Calculated properties

crystal; symmetry; system; theory; remark; result
hexagonal TaN; P-6m2, No. 187; freestanding 1.3-nm-thick (0001)-oriented thin film, conduction along [11-20] at 300 K, ordered array of 6.7 nitrogen adatoms per nm² on the upper face of 9 atomic layers ending in tantalum on both sides; PBEsol + non-self-consistent spin-orbit coupling on rescaled r2SCAN geometries; "not checked against measurements; a slightly lower magnetic state may exist"; "ballistic conductance per unit width for a Fermi level shift of -0.2 eV 9.01 G₀/nm; ballistic conductance per unit width for a Fermi level shift of -0.1 eV 8.33 G₀/nm; ballistic conductance per unit width for a Fermi level shift of +0.1 eV 6.77 G₀/nm; ballistic conductance per unit width for a Fermi level shift of +0.2 eV 6.51 G₀/nm"
SiO2(101) (α-cristobalite, single SiOH: 4.9 nm⁻²); -; "Si atom (in C3H9O4Si; bonded to H and 2 O, and to O of the surface) of the adsorbed product of the step O-SiHMe(OEt)* + O3 → O-SiH(OEt)(OOOMe)* (earlier: SiHMe(OEt)2 binds at O-H and loses OEt as EtOH), surface coverage 0.61 nm⁻²"; r2SCAN ΔSCF on r2SCAN+rVV10 geometries; "its lab check passed, but had no case like this; the product may have lower forms"; "Si 2p3/2 core ionization energy (relative to the vacuum level of the surface with no adsorbate, calibrated using one experimental peak) 108.05 eV; XPS chemical shift of Si 2p3/2 from the substrate component -0.59 eV; Si 2p3/2 CLS in the initial-state approximation, relative to the substrate peak -0.55 eV; ΔBE_final(Si 2p3/2) vs. substrate peak -0.04 eV"
gaseous TiCp(OH)2; -; name: (cyclopentadienyl)dihydroxotitanium; G0W0@ωB97X-D3(BJ)//ωB97X-D3(BJ); not checked against measurements; "binding energy of occupied level 1 counted down from the HOMO, degenerate levels counted once 7.1 eV; binding energy of occupied level 2 counted down from the HOMO, degenerate levels counted once 9.2 eV; binding energy of occupied level 3 counted down from the HOMO, degenerate levels counted once 9.4 eV; binding energy of occupied level 4 counted down from the HOMO, degenerate levels counted once 11.0 eV; binding energy of occupied level 5 counted down from the HOMO, degenerate levels counted once 11.3 eV; binding energy of occupied level 6 counted down from the HOMO, degenerate levels counted once 11.8 eV"
Ni in place of one Mo atom 0.7 Å below the Mo(111) surface; -; -; BEEF-vdW on rescaled rev-vdW-DF2 geometries; the same calculation in rev-vdW-DF2 missed its lab check on pure metals; "substitutional defect formation energy E_f (μ_Ni from ferromagnetic bulk Ni, μ_Mo from bulk Mo) -0.06 eV; energy of segregation from the corresponding site 5.2 Å deep to this site (negative if favorable) -1.06 eV"
bare (111) surface of cubic bixbyite In2O3; -; F atom (bonded to 3 In of the surface) of reacted MoF6 (split into F5MoO (with O from the slab, on In) and F (on In)), surface coverage 0.56 nm⁻²; r2SCAN on r2SCAN+rVV10 geometries; other products may be lower; "ground-state Bader charge of F -0.78 e; net Bader charge of the core-ionized fluorine atom, core-hole charge included -0.04 e; core-hole-induced increase in the adsorbate's Bader electron count (overestimates CT) 0.28"
Sn on the Si site at the (131) twin boundary in C54 TiSi2; -; substituting on the most compressed Si site, one solute atom per 0.73 nm², with a the shortest axis and c the longest; r2SCAN; not checked against measurements; E_seg relative to a substitutional site in bulk TiSi2 (negative if bound) 0.25 eV
Si dangling bond (backed by three O) with Sb in place of the Si near the interface of SiO2 on Si0.75Ge0.25(001) strained to Si; -; at a depth of 3.6 Å in amorphous SiO2 from interface 2; HSE06; one site in one model; "integrated spin density in charge state 0 0.00 μB; nearest-neighbor distance of the Sb atom, to O, charge state 0 1.928 Å; IAO partial charge on Sb (charge state 0) 1.58 e"
(2×1)-reconstructed Si(100) surface with each dimer atom capped by a single F; -; "etch step F(g) → F (on the site's own Si), with the surface's Si-Si parted (the first reaction of F• near the Si-Si dimer bond of (*Si)2(*SiF)SiF; biaxially strained by -2%), 1.14 nm² slab model"; r2SCAN+rVV10; "the etchant has already bound at the start; the saddle may be that of another motion"; "zero-point correction to the activation barrier (from the start of the path) -0.02 eV; transition-state ZPVE relative to that of the separated reactants 0.02 eV"
interstitial C defect in the near-interface region of a SiO2/4H-SiC(1-100) stack; -; 0.6 Å into the amorphous SiO2 layer from interface #2, charge-+2 geometry bonded to 1 C + 1 O, charge--2 geometry bonded to 1 C + 2 Si; HISS; "one site in one model; the same calculation in HSE06 missed its lab check"; "ε(+2/+1) − E_VBM, 4H-SiC 0.53 eV; ε(+1/0) − E_VBM, 4H-SiC 1.94 eV; ε(0/-1) − E_VBM, 4H-SiC 3.30 eV"
amorphous In-Zn-O with In:Zn = 2:1; -; "O atom (bonded to 1 In and 3 Zn; 3.24 Å from the defect) at an O vacancy with one H 2.8 Å away (charge -1; as H on metal; the missing O was bonded to 3 In; the metals nearest to the vacant site are In at 1.4 Å, Zn at 2.0 Å, Zn at 2.4 Å, In at 2.5 Å and Zn at 3.2 Å)"; LAK on r2SCAN geometries; "such values missed their lab check; a learned potential made the glass; the structure isn't a minimum in HSE06; it may ionize in a larger cell; metals trap two of the electrons, and in HSE06 such forms are almost never as stable as charge +1"; NQCC C_Q for ¹⁷O -3.11 MHz
aqueous cleavage of the Si-O bond of Si(OH)3-OH by water (helped by NH4⁺); -; 3 additional explicit water molecules, 1 M etchant, associative mechanism; ωB97M-V/SMD//B3LYP-D4; this method missed its lab check; "Gibbs energy of activation at 25 °C taken as the largest increase from the reactants or any preceding minimum 91.1 kJ mol⁻¹; log10 of the Eyring rate constant per bond (s⁻¹) at 25 °C and 1 M etchant -3.2; Eyring log(k2/M⁻¹ s⁻¹) per bond at 25 °C and infinite dilution -3.2"
reaction Ir(MeCp)(chd)* → Ir(cyclo[C(CH2)CHCHCHCH])(chd)* + H* on Ir(211) precovered with 7.7 CO per nm²; -; 1.82 nm² cell, chd: 1,3-cyclohexadiene; optB88-vdW//rev-vdW-DF2; "the same calculation in rev-vdW-DF2 missed its lab check on clean surfaces' barriers; it binds differently on the clean surface"; ΔΔE_TS (covered − clean, each vs. gas phase) 2.21 eV